Calculated properties

Within DFT (PBEsol), magnesium lanthanum silicide (MgLa6Si) [P4/mmm] is found to have a density of states within about 0.2 eV of the Fermi level of 1.316 states/eV per atom. Ge2 Si4 Ta3 [Fmm2] was studied in r2SCAN meta-GGA, where its density of states within about 0.2 eV of the Fermi level equals 0.253 states/eV per atom. Within LAK, BaSrZn2Ge2 [P-6m2] is found to have a density of states within about 0.2 eV of the Fermi level of 0.261 states/eV per atom. the Li-Zn compound LiZn [R-3m] (at 1.5 GPa) was studied in AM05, where its density of states within about 0.2 eV of the Fermi level equals 0.316 states/eV per atom and its mean Fermi velocity equals 9.849 10⁵ m/s. C1 Se1 Te3 [Cm] (on the lattice of CTe3S) was studied in DFT-LDA, where its density of states within about 0.2 eV of the Fermi level equals 0.289 states/eV per atom. the Co-Ni-Au-Sn compound CoNiAu2Sn4 [C2/m] (-4.5% biaxial strain in the (001) plane) was studied in DFT (PBEsol), where its density of states within about 0.2 eV of the Fermi level equals 0.457 states/eV per atom, its energy relative to the unstrained cell equals 39.68 meV/atom and its mean in-plane stress, positive in tension equals -7.420 GPa. As1 Cu1 F4 [Cmmm] (at 12 GPa) was studied in DFT (PBE), where its density of states within about 0.2 eV of the Fermi level equals 0.481 states/eV per atom, its spin polarisation near the Fermi level equals -67.09 % and its largest spin moment on one atom equals 0.214 μB. Within DFT (PBEsol), Co3Cu3Sn2 [Pmm2] (-2.25% uniaxial strain along [010], other dimensions held) is found to have a density of states within about 0.2 eV of the Fermi level of 0.889 states/eV per atom, a spin polarisation near the Fermi level of -39.86 %, a largest spin moment on one atom of 0.864 μB, an energy relative to the unstrained cell of 5.562 meV/atom and a uniaxial stress, positive in tension of -6.148 GPa. Within DFT (PBEsol), Ge3 Pd3 Pt1 Si1 [Pm] is found to have a density of states within about 0.2 eV of the Fermi level of 0.266 states/eV per atom. bismuth ruthenium aluminum oxide (BiRu2AlO6) [R3] was studied in revTPSS, where its density of states within about 0.2 eV of the Fermi level equals 0.847 states/eV per atom. the Nb-Rh compound Nb3Rh [Pm-3n] (+3% uniaxial strain along [110]) was studied in LAK, where its density of states within about 0.2 eV of the Fermi level equals 0.584 states/eV per atom. 1T-TaSe2 [P-3m1] (at 2 GPa) was studied in DFT (PBE), where its density of states within about 0.2 eV of the Fermi level equals 0.458 states/eV per atom and its mean Fermi velocity equals 6.022 10⁵ m/s. Within AM05, rock-salt ScS [Fm-3m] is found to have a density of states within about 0.2 eV of the Fermi level of 0.509 states/eV per atom and a mean Fermi velocity of 7.526 10⁵ m/s. strontium nitride (Sr2N) [R-3m] (on the lattice of Ba2N) was studied in DFT-LDA, where its density of states within about 0.2 eV of the Fermi level equals 0.332 states/eV per atom and its mean Fermi velocity equals 4.858 10⁵ m/s. the Ta-Nb-W compound TaNbW2 [P2/m] was studied in LAK, where its density of states within about 0.2 eV of the Fermi level equals 0.738 states/eV per atom. Within DFT (PBE), tin silicide (SnSi4) [C2/m] is found to have a density of states within about 0.2 eV of the Fermi level of 0.201 states/eV per atom.